Simulation summary

RbSrNbO4 (P21/m) | DFT (r2SCAN) | hole effective mass along the b axis 1.6 m_e